Calculated properties

We ran DFT (PBEsol) on the band of the wag of NH2 bonded to Hf and Si (mixed with the twist of NH2 bonded to Hf and Si; antisymmetric Si-N stretch of N bonded to Hf and two Si; the 2nd highest in wavenumber of 4 such; one mode per cell) at the reacting site after the step N-H* + HfI4 → N-HfI3* + HI on β-Si$_{3}$N$_{4}$(0001) with NH$_{2}$ and NH coverages of 6.0 and 6.0 nm⁻² (1.5 nm² surface cell) (remark: not checked against measurements; the product may have lower forms) and found that its IR intensity per cell with the field normal to the surface is 6.2 km/mol.
We ran r²SCAN+rVV10 on a vacuum-separated Hf$_{0.5}$Zr$_{0.5}$O$_{2}$ (001) slab containing 6 cation planes and constructed from the antipolar orthorhombic structure (space group Pbca) (alternating Hf/Zr planes, NH replacing O at a coverage of 2 per 53 Å² per side, indexed to a 10.0 × 5.2 × 5.1 Å cell) (remark: not checked against measurements; sensitive to the arrangement of H) and found that its magnitude of the vacuum-level offset between the two faces is 0.00 eV.
We ran hybrid DFT (HSE06) on interstitial O near the interface of SiO2 on the polar faces of GaN (6.2 Å into the amorphous SiO2 from interface 1, the Ga face, (0001), of GaN against SiO2, bonded to 1 O + 1 Si at charge +1, bonded to 1 Ga + 1 Si at charge -2) (remark: one site in one model; its depth differs with its charge; this method missed its lab check) and found that its U_eff = E(q+1) + E(q−1) − 2E(q) at q = 0 is 1.27 eV and its U_eff = E(q+1) + E(q−1) − 2E(q) at q = -1 is 1.35 eV.
We ran harmonic transition-state theory on RPBE//rev-vdW-DF2 on the reaction RhCp(CO)2* → RhCp(CO)* + CO* on Rh(111) (remark: an adsorbate's ring lies on the surface, and has nearly left its metal; it probably has a faster way to split) and found that its base-10 logarithm of the per-site reverse rate constant in s⁻¹ at 300 °C and unit coverages is 12.4.
We ran r²SCAN+rVV10 with PBEsol's Born charges and ε∞ on perovskite CaTiO3 with 1 Zn for Ti and 2 Nb for Ti in 8 formula units (lowest arrangement found, stress-free, space group P1, pseudocubic axes a ≤ b ≤ c, single domain at 0 K and fixed strain) (remark: this method missed its lab check; the cell is polar, so this may be a frozen ferroelectric's response; r2SCAN+rVV10 overestimates undoped CaTiO3's permittivity) and found that its smallest eigenvalue of the static dielectric tensor is 112, its middle eigenvalue of ε$_{static}$ is 162 and its largest eigenvalue of the static dielectric tensor is 238.
When Sb_Si substitutional defect at the coincidence-site interface of tetragonal-phase MoSi$_{2}$(110) and N-terminated WC-structured TaN(0001) (most compressed Si site, solute density 1/0.71 nm⁻², coincidence cell 4:9, twist 0.1°, ε(TaN) = 2.8%, 2.5%) is calculated with DFT (r2SCAN) (remark: not checked against measurements; an idealized interface, with no sites tried inside the TaN), the ΔE$_{seg}$ from a substitutional site in bulk MoSi$_{2}$ (negative = attractive) is 0.22 eV.
We ran RPBE at r²SCAN's lattice on Si on Ge's site next to Y on Ge's site in α-quartz GeO2 (P3121) (charge -1, C1 symmetry, local vibrational mode: the 2nd highest of 7, in a phonon gap) (remark: its lab check passed, but had no case like this; the structure may be metastable in r2SCAN) and found that its ν$_{harm}$ is 661 1/cm.
We ran ωB97M-V/C-PCM//B3LYP-D4 on Si–Ge bond cleavage in Si(GeH$_{3}$)$_{2}$(OH)-GeH$_{3}$ (SiGe cluster model) by HF$_{2}$⁻ and NH$_{4}$⁺ in aqueous solution (3 extra explicit H2O, [preassociated etchant] = 1 M, associative mechanism) (remark: this method missed its lab check; no saddle was found, so a constrained structure stands in for it) and found that its free energy of the second transition state (Si–Ge bond breaking) relative to the isolated reactants at 25 °C is 65.2 kJ mol⁻¹.
When a Co interstitial defect in B-niobium pentoxide (C2/c, monoclinic) is calculated with DD-RSH-CAM (remark: a lower state may be missing; this method missed its lab check on levels), the free-to-bound emission linewidth at room temperature (electron capture in charge state +3) is 0.69 eV.
We ran HSE06//r²SCAN+rVV10 on Ge(110) with one H on every top Ge atom after H→Br exchange of 8.8 per nm² (1.36 nm² supercell) (remark: a rebuilt layer, which a real surface needn't reach; r2SCAN+rVV10 missed its lab check on level shifts) and found that its vacuum level offset between the modified and unmodified surfaces (modified minus unmodified), referenced to the bulk-like region of the slab is 1.50 eV.
When an O atom (bonded to 3 In; 2.52 Å from the defect) at an O vacancy with one H 2.8 Å away (charge -1; as H on metal; the missing O was bonded to 3 In and 1 Ga; the metals nearest to the vacant site are Ga at 1.4 Å, In at 2.0 Å, In at 2.5 Å, In at 3.6 Å and Ga at 3.9 Å) in amorphous In-Ga-Zn oxide (In:Ga:Zn = 3:1:1) is calculated with LAK on r²SCAN geometries (remark: such values missed their lab check; a learned potential made the glass; metals trap two of the electrons, and in HSE06 such forms are almost never as stable as charge +1), the electric quadrupole coupling constant C_Q of the O-17 nucleus is 4.23 MHz.
We ran r²SCAN+rVV10//rev-vdW-DF2 on the reaction IrCp(CO)2* → Ir(cyclo[CCHCHCHCH])(CO)2* + H* on Ir(111) precovered with 5.6 NH per nm² (supercell area of 1.61 nm²) (remark: the same calculation in rev-vdW-DF2 missed its lab check on clean surfaces' barriers; the layer rearranges into a lower form than its reference; the layer has a lower arrangement that the search missed; counts from the reactant's rearranged layer; the top may be too high, as its layer is in a higher form than the reactant's; the search may have missed a lower arrangement of the layer) and found that its E$_{a}$ from the adsorbed reactant is 1.46 eV.